{"formula": "MoSi2 (moly disilicide)", "sg": "I4/mmm", "case": "C11b phase, under uniaxial tensile stress along [110]", "xc": "GGA-PBEsol", "remark": "past the first instability in r2SCAN", "true stress at 12.5% elongation [GPa]": 35.2, "true stress at 15% elongation [GPa]": 38.1, "true stress at 17.5% elongation [GPa]": 40.1, "true stress at 20% elongation [GPa]": 41.2, "true stress at 22.5% elongation [GPa]": 41.5, "true stress at 25% elongation [GPa]": 41.2}
{"formula": "Ca + Y system (two neutral atoms in free space)", "case": "most stable electronic state found, E = 0 for the dissociated atoms", "xc": "scalar-relativistic PBE0", "remark": "not checked against measurements", "interaction energy at a separation of 2 Å [eV]": 3.596, "interaction energy at a separation of 2.2 Å [eV]": 1.880, "interaction energy at a separation of 2.4 Å [eV]": 1.007, "interaction energy at a separation of 2.6 Å [eV]": 0.345, "interaction energy at a separation of 2.8 Å [eV]": -0.083}
{"formula": "dipolar dissociation (DD) channel e⁻ + Mo(NH2)4 → [NH2]⁻ + [Mo(NH2)3]⁺ + e⁻ (gas phase)", "xc": "r2SCAN-D4//ωB97X-D3(BJ)", "remark": "not checked against measurements", "thermochemical threshold at 0 K [eV]": 8.78}
{"formula": "single Ti atom on freestanding 1H-WSe2 monolayer with an Se divacancy formed by removing the top and bottom Se atoms of one column", "xc": "RPBE on r2SCAN+rVV10 geometries", "remark": "the same calculation in r2SCAN+rVV10 missed its lab check", "binding energy at the most stable site, relative to the free atom (positive = bound) [eV]": 3.98, "transition-state energy for penetration relative to the free atom [eV]": -1.47, "energy of the most strongly bound site measured from the adatom state on the pristine sheet [eV]": -2.80, "energy of the penetration transition state referenced to the adatom on the pristine sheet [eV]": -0.29}